First-principles data

3C-SiC [F-43m], interstitial Al, charge +3, no free-carrier scattering, 1e20 defects/cm³ by HSE06 (partly with r2SCAN force constants) + T-matrix and Boltzmann transport (remark: the same calculation in r2SCAN missed its lab check on dopants that give free carriers; the defect's scattering is probably a little low; may not be converged in the phonon mesh) -> phonon thermal conductivity at 200 K 475 W m⁻¹ K⁻¹, phonon thermal conductivity at 400 K 220 W m⁻¹ K⁻¹, phonon thermal conductivity at 600 K 149 W m⁻¹ K⁻¹